Calculated properties

YAg3C (space group Pm-3m), on the lattice of ScAg3C
functional: LDA
remark: without LO-TO splitting
maximum zone-center phonon frequency (no LO-TO splitting): 505 1/cm

AlAgSSe (space group R3m, No. 160), -1.5% (0001) biaxial strain
functional: PBEsol
remark: without LO-TO splitting
maximum zone-center phonon frequency (no LO-TO splitting): 532 1/cm

ordered HfS0.5Se1.5, two-dimensional crystal, under an in-plane biaxial strain of +6%
functional: CHGNet 0.3.0 (machine-learned potential)
remark: without LO-TO splitting
maximum zone-center phonon frequency (no LO-TO splitting): 229 1/cm

ordered Sc0.5Al0.5N (space group P4/mmm, No. 123)
functional: r²SCAN
remark: doubtful; without LO-TO splitting
maximum zone-center phonon frequency (no LO-TO splitting): 655 1/cm